Simulation summary

| formula | functional | result |
|---|---|---|
| CH3C(N)N adsorbed on the Co(0001) surface | rev-vdW-DF2 | shortest bond from adsorbate C to surface Co 2.00 Å; shortest bond from adsorbate N to surface Co 1.87 Å; C-H bond length within the adsorbate 1.10 Å; C-C bond length within the adsorbate 1.49 Å; C-N bond length within the adsorbate 1.38 Å |
| HCHO* on Co/Si-terminated CoSi(100) | rev-vdW-DF2 | shortest bond from adsorbate C to surface Co 1.94 Å; shortest bond from adsorbate O to surface Si 1.71 Å; longest C-H bond length within the adsorbate 1.13 Å; C-O bond length within the adsorbate 1.39 Å |